According to r2SCAN+rVV10, Ni2LuLa2 (Cmmm) has a ΔEf of -0.20 eV atom⁻¹.
According to HSE06 hybrid DFT, ordered CdS0.4Se0.6 (R3m) ((0001) in-plane biaxial strain of -0.5%) has a calculated direct band gap of 1.526 eV, a ΔE vs. the undeformed cell of 0.400 meV per atom and an average in-plane normal stress (+ tensile, − compressive) of -0.467 GPa.
According to r2SCAN+SOC, Hf3Zr3Ge2Si (P-62m) has a density of states N(E) averaged over approximately EF ± 0.4 eV of 0.550 states/eV per atom.
At the HSE06 hybrid DFT level, ferroelectric TaLiO3 (-3% axial strain in the [0001] direction) shows a calculated direct band gap of 4.989 eV. Experiment gives unstrained TaLiO3 (R3c) a smallest direct gap of 4.9 eV (298 K).
At the r2SCAN meta-GGA level, Na2Hf2O5 (C2/m) (+0.75% uniaxial strain along [100]) shows a maximum distance from O to its first-shell neighbors of 2.620 Å.
According to HSE06 hybrid DFT, Ti2Lu2O7 (C2/m) (-3% axial strain in the [001] direction) (remark: without LO-TO splitting) has an ω_max(Γ) of 882 cm^-1.
At the HSE06+D3(BJ) level, SnTiZrS6 (P3m1) (+1% axial strain in the [11-20] direction) shows a lowest zone-center optical phonon frequency (negative if imaginary) of 29.84 cm^-1.
At the BEEF-vdW level, Cd4RbP2As (R-3m) (+1.5% biaxial strain parallel to (0001), zero out-of-plane strain) shows a lowest zone-center optical phonon frequency (negative if imaginary) of 33.85 cm^-1.
At the MACE-MPA-0+D3(BJ) (machine-learned potential) level, AlGa3As2Sb2 (Pmm2) ((100) in-plane biaxial strain of -0.8%) (remark: without LO-TO splitting) shows an ω_max(Γ) of 331 cm^-1.
According to HSE06+BSE, CoGaLa2O6 (R-3) (remark: doubtful) has a ground-state direct-exciton binding energy of 1.689 eV.
According to mBEEF, rammelsbergite (NiAs2) (Pnnm) has a density of states N(E) averaged over approximately EF ± 0.2 eV of 0.373 states/eV per atom.
At the GGA-PBEsol level, PtTiGe (P-62m) shows a C33 of 244.2 GPa, a C44 of 85.90 GPa, a Voigt-Reuss-Hill Poisson ratio ν_VRH of 0.356, a longitudinal wave velocity of the polycrystalline aggregate of 4.871 km/s, a S-wave velocity of the polycrystalline material of 2.305 km/s and a Debye temperature from elastic constants of 310.3 K.
According to GGA-PBEsol, TaCoSi (F-43m) has a modulus of rigidity (Hill average) of 120.5 GPa, a Young's modulus (Voigt–Reuss–Hill average) of 305.6 GPa, a C11 of 375.3 GPa, a C12 of 141.4 GPa and a C44 of 123.0 GPa.
At the AM05 level, ordered Ta0.5Nb0.5 (Cmme) shows a ΔEf of 0.00 eV atom⁻¹.
At the PET-OMAD-S+D3(BJ) (machine-learned potential) level, PdS2Cl2 (C2/m) shows a maximum phonon frequency at Γ (simulation cell) of 453.0 cm^-1.
At the GGA-PBEsol level, Nb4Ta3 (I4/mmm) ((110) in-plane biaxial strain of +1.5%) shows a lowest zone-center optical phonon frequency (negative if imaginary) of 33.87 cm^-1.